DFT results

formula & symmetry & system & theory & calculated band gap [eV] & observed \\
\hline
Mn$_3$Ir$_2$Sb$_3$ & No. 44 & - & r2SCAN & 0.00 & - \\
CoVO$_4$ & No. 63 & - & r2SCAN & 1.09 & - \\
C$_6$H$_5$O$_3$N & No. 4 & - & HSE06 & 3.70 & - \\
ScAs$_5$O$_{14}$ & No. 4 & - & HSE06 & 3.99 & - \\
Cs$_3$TiS$_3$ & No. 2 & - & HSE06 & 1.29 & - \\
Sr$_7$Zr(BO$_3$)$_6$ & No. 148 & - & DD-r2SCANH with spin-orbit coupling & 7.74 & - \\
KAg$_3$Zn$_2$Cl$_8$ & No. 215 & - & HSE06 & 3.65 & - \\
Al$_3$AsP$_2$ & No. 36 & - & DD-r2SCANH with spin-orbit coupling & 2.81 & - \\
CaMgZn$_2$(NH$_2$)$_3$F$_5$ & No. 1 & - & HSE06 & 4.88 & - \\
CsSbO$_2$ & No. 15 & - & G0W0 with spin-orbit coupling & 4.40 & - \\
Rb$_2$GdYO$_4$ & No. 10 & - & HSE06 & 4.92 & - \\
V2Mo2O11 & P1 & - & HSE06 & 2.54 & - \\
Cu$_5$AuGa$_2$Al$_4$O$_{12}$ & No. 10 & - & DD-r2SCANH with spin-orbit coupling & 3.27 & - \\
SrZrN$_2$ & No. 166 & - & HSE06 & 1.17 & - \\
TaNCl$_2$ & No. 12 & - & HSE06 & 3.22 & - \\
NaCu$_2$ScSi$_2$Se$_6$ & No. 5 & - & HSE06 & 2.56 & - \\
Cs$_3$AsO & No. 8 & - & r2SCAN & 0.92 & - \\
KIrTe$_2$ & No. 166 & - & HSE06 & 1.58 & - \\
Pt$_2$In$_3$Pb & No. 224 & - & PBEsol & 0.00 & - \\
Cs$_3$NbTeS$_3$ & No. 1 & NM calculation & r2SCAN+rVV10 & 2.10 & - \\
LiAg$_3$Ge$_2$O$_6$ & No. 193 & - & HSE06 & 2.05 & - \\
Pb$_3$ZrO$_8$ & No. 3 & - & HSE06 & 2.02 & - \\
RbAlTiO4 & Pna21 & - & r2SCAN & 5.16 & - \\
vanadium aluminum carbide MAX phase & - & - & HSE06 & 0.00 & band gap 0 eV (MAX phase, a metal, no gap) \\
rhenium triiodide (ReI$_3$) & No. 11 & - & HSE06 & 1.34 & - \\
Cd4SiS4Cl4 & F-43m & - & r2SCAN+rVV10 & 1.51 & - \\
Sr$_4$Ti$_3$GeO$_{12}$ & No. 83 & - & HSEsol & 3.49 & - \\
Cu$_3$TaTe$_2$Se$_2$ & No. 35 & - & HSEsol & 1.86 & - \\
Hf$_3$Pt$_2$CuInSn$_2$ & No. 44 & - & HSE06 & 0.58 & - \\
Ba$_4$SrO$_5$ & No. 87 & - & an optimally tuned hybrid with spin-orbit coupling & 4.18 & - \\
gallium vanadate (GaVO$_4$) & No. 148 & - & r2SCAN+rVV10 & 3.11 & - \\
Na2BaLa2Ti4O13 & I4/mmm & - & HSE06 & 3.44 & - \\